Calculated properties

crystal & symmetry & theory & result \\
\hline
ordered LaMg0.5Zn0.5 & P4/mmm, #123 & r2SCAN meta-GGA & DOS at the Fermi level 0.84 per eV per atom \\
SiH2Br6 & C2/c, #15 & r2SCAN+rVV10 & ΔH_f -0.60 eV atom⁻¹ \\
lanthanum zinc zirconium nitride LaZnZr2N4 & Cmcm, #63 & r2SCAN meta-GGA & average volume of lanthanum atoms by Bader partitioning 18.1 Å³; average volume of zinc atoms by Bader partitioning 9.3 Å³; average volume of zirconium atoms by Bader partitioning 11.6 Å³; average volume of nitrogen atoms by Bader partitioning 13.6 Å³ \\
lithium copper indium selenide LiCuIn2Se4 & I-4, #82 & r2SCAN + spin-orbit coupling & SO split-off energy 0.13 eV; magnitude of the valence-band spin splitting 0.00 meV; k-linear spin-splitting coefficient of the valence band 0.13 eV Å; spin-splitting energy ΔE (CB) 0.00 meV \\
Y2MnRuSi2 & P-4m2 & r2SCAN meta-GGA & cell volume per atom 18.9 Å³ per atom \\
cesium potassium palladium fluoride CsKPdF6 & P3m1, #156 & r2SCAN meta-GGA & 2p-projected electron count per F site in the occupied bands 5.6; DOS-weighted average of E − E_VBM over occupied F 2p states -2.32 eV \\
Cd2MnP2O8 & P-1, #2 & r2SCAN+U & net magnetic moment μ 0.38 Bohr magnetons per atom \\
CsMoO6P & Fddd, #70 & r2SCAN meta-GGA & calculated smallest valence-to-conduction band separation at the same k-point 3.19 eV \\
yttrium silver tungsten oxide YAgW2O8 & C2/m, #12 & r2SCAN meta-GGA & elastic stiffness constant C44 25.0 GPa; elastic stiffness constant C55 57.4 GPa; elastic stiffness constant C66 45.6 GPa; elastic stiffness constant C15 11.8 GPa; elastic stiffness constant C25 9.5 GPa; elastic stiffness constant C35 3.2 GPa \\
MgPd5Zn6 intermetallic & Immm, #71 & r2SCAN meta-GGA & spectral width of the hyperbolic regime 0.00 eV; mean imaginary part of the interband dielectric function from 800 to 2500 nm 31 \\
ordered ZnGa0.75Al0.25 & C2/m, #12 & r2SCAN meta-GGA & average volume of zinc atoms by Bader partitioning 15.9 Å³; average volume of gallium atoms by Bader partitioning 19.2 Å³; average volume of aluminum atoms by Bader partitioning 15.3 Å³ \\
Sr2Ag3Sn6 intermetallic & P-62m, #189 & r2SCAN meta-GGA & spectral width of the hyperbolic regime 0.00 eV; mean imaginary part of the interband dielectric function from 800 to 2500 nm 46 \\
PbRb2I2Br2 & I4/mmm, #139 & r2SCAN+rVV10 & m_e* in the ab plane 0.22 m₀; m_e* along c 3.6 m₀ \\
C12H12Cl4N2O2U & P-1, #2 & HSE06 hybrid DFT & calculated energy band gap 3.12 eV \\
K2TeS4 & C2/m & r2SCAN+rVV10 shifted to the HSE06 gap & n(0) 2.54; optical permittivity ε_opt 6.44; real part of the complex refractive index at 589 nm 2.93; long-wavelength Δn 0.631; Δn at 589 nm 0.951; E_onset (direct absorption, α = 1/μm) 2.45 eV \\
barium strontium aluminum germanide Ba2SrAl2Ge2 & Immm, #71 & r2SCAN meta-GGA & 5p-projected electron count per Ba site in the occupied bands 6.0; barycentre of the filled part of the Ba 5p band referenced to the Fermi energy -14.24 eV; 3p-projected electron count per Al site in the occupied bands 2.5; barycentre of the filled part of the Al 3p band referenced to the Fermi energy -2.66 eV; 4s-projected electron count per Ge site in the occupied bands 1.5; barycentre of the filled part of the Ge 4s band referenced to the Fermi energy -8.31 eV \\